Simulation summary

| crystal | symmetry | case | theory | remark | formation energy E_f [eV] |
|---|---|---|---|---|---|
| Sn2S3Te | No. 46 | neutral V_S center (site 2 of 2), 24-atom cell, from the pure elements | r2SCAN | - | 1.49 |
| PtSTe | No. 164 | neutral V_Pt center (next to 6 Te), 24-atom cell, from the pure elements | MACE-MPA-0 (machine-learned potential) | doubtful: it includes the strain energy of another functional's geometry | 1.11 |
| In2GaAs3 | No. 156 | neutral V_Ga center, 24-atom cell, from the pure elements | PET-OMat-S (machine-learned potential) | - | 2.93 |
| Si2CGe | No. 156 | neutral C_Si center (3-fold site), 36-atom cell, from the pure elements | PET-OMAD-S (machine-learned potential) | - | 4.64 |
| CaGa2S4 | No. 66 | neutral Ga_Ca center, 28-atom cell, from the pure elements | SevenNet-0 (machine-learned potential) | - | 4.44 |
| MoSeTe | No. 187 | neutral V_Mo center (next to 6 Se), 24-atom cell, from the pure elements | PET-OMat-S (machine-learned potential) | doubtful: it includes the strain energy of another functional's geometry | 4.61 |
| YLaSb2Te2 | No. 99 | neutral V_Sb center, 24-atom cell, from the pure elements | PBE | doubtful: it includes the strain energy of another functional's geometry | 0.73 |
| YSc5N6 | P-3m1 | neutral Sc vacancy (site 2 of 3), 36-atom cell, from the pure elements | PET-OMAD-S (machine-learned potential) | - | 9.68 |
| GeSi2N4 | No. 11 | neutral Ge_Si center (site 1 of 2), 28-atom cell, from the pure elements | PET-OMat-S (machine-learned potential) | - | 2.56 |
| Mg2SiGeO6 | No. 8 | neutral O_i center, 30-atom cell, from the pure elements | PBEsol | doubtful: it includes the strain energy of another functional's geometry | 0.75 |
| NaLiNb2O6 | R3 | neutral Nb-on-Li antisite, 40-atom cell, from the pure elements | LAK | doubtful: it includes the strain energy of another functional's geometry | 2.91 |
| Mg3GaAlO6 | No. 160 | neutral V_Ga center, 44-atom cell, from the pure elements | SevenNet-0+D3(BJ) (machine-learned potential) | - | 8.10 |
| Y2CoGa8 | No. 123 | neutral V_Ga center (site 2 of 3), 33-atom cell, from the pure elements | SevenNet-0 (machine-learned potential) | - | 0.79 |
| Mg2SnSiN4 | I-4 | neutral Si-on-Sn antisite, 40-atom cell, from the pure elements | PBE | - | -2.80 |
| Hf2Zr2C3N | No. 166 | neutral V_C center (next to 3 Hf and 3 Zr), 32-atom cell, from the pure elements | r2SCAN | - | 2.40 |
| WMoC | No. 18 | neutral V_W center, 24-atom cell, from the pure elements | PET-MAD-S 1.6 (machine-learned potential) | - | 2.30 |
| cubic SnTe | - | neutral Sn_Te center, 32-atom cell, Te-rich | PBEsol | - | 1.80 |
| TiNbCN | No. 160 | neutral V_N center, 28-atom cell, from the pure elements | PBEsol | - | 2.12 |
| Sc3AlN4 | No. 12 | neutral V_Sc center (site 1 of 2), 32-atom cell, from the pure elements | PBE | - | 8.93 |
| ZrTiInC | No. 187 | neutral V_In center (next to 6 In and 6 Zr), 32-atom cell, from the pure elements | PET-MAD-S 1.6 (machine-learned potential) | - | 2.53 |
| Ni2CuAl3 | Cmmm | neutral Ni-on-Cu antisite, 24-atom cell, from the pure elements | PBE | doubtful: it includes the strain energy of another functional's geometry | -0.97 |
| PdAu | No. 166 | neutral V_Pd center, 32-atom cell, Au-rich | r2SCAN | - | 1.05 |
| HfZrCN | No. 123 | neutral V_N center, 32-atom cell, from the pure elements | PET-MAD-S 1.6 (machine-learned potential) | - | 3.74 |
| InGa3Al2N6 | No. 156 | neutral V_Ga center (site 2 of 3), 36-atom cell, from the pure elements | MACE-MPA-0+D3(BJ) (machine-learned potential) | - | 6.97 |
| YSi2TaO8 | No. 82 | neutral V_Si center (site 1 of 2), 24-atom cell, from the pure elements | r2SCAN | - | 13.95 |
| CuCoTiO4 | No. 74 | neutral V_O center (next to 2 Co, 1 Cu and 1 Ti), 28-atom cell, from the pure elements | PBE | doubtful: it includes the strain energy of another functional's geometry | 3.34 |
| MgCd3Zn4O8 | P3m1 | neutral Mg-on-Zn antisite (site 2 of 2), 32-atom cell, from the pure elements | PBE+D3(BJ) | doubtful: it includes the strain energy of another functional's geometry | -2.24 |
| TiSiC2 | No. 156 | neutral V_C center (site 2 of 6), 36-atom cell, from the pure elements | MACE-MPA-0 (machine-learned potential) | - | 0.80 |
| ScAlN2 | No. 12 | neutral V_Al center (site 2 of 2), 24-atom cell, from the pure elements | PBEsol | - | 7.73 |
| ZnGeN2 | No. 156 | neutral Zn_Ge center, 36-atom cell, from the pure elements | PBE+D3 | doubtful: it includes the strain energy of another functional's geometry | 0.19 |
| GeSi5N8 | No. 6 | neutral Ge_N center (site 6 of 8), 28-atom cell, from the pure elements | PBE | - | 7.62 |
| Sr3CaSi8 | No. 155 | neutral V_Si center (site 2 of 2), 24-atom cell, from the pure elements | SCAN | doubtful: it includes the strain energy of another functional's geometry | 1.07 |